DFT results

We ran PBEsol on rescaled r2SCAN geometries on brittle cleavage on a (111) plane containing an interstitial nickel layer in Si in Fd-3m, No. 227 (1.95 Ni atoms/nm² (1 per 4 primitive surface cells), charge-neutral supercell, cleaved between atomic layers 2.36 Å apart) (remark: not checked against measurements) and found that its change in rigid work of separation per Ni atom relative to the pure crystal is 0.59 eV, its critical stress σc for rigid cleavage, estimated at the r²SCAN peak-stress opening is 20.1 GPa and its relative change in peak traction compared with the pure crystal, estimated at the r2SCAN peak opening is -6.0 %.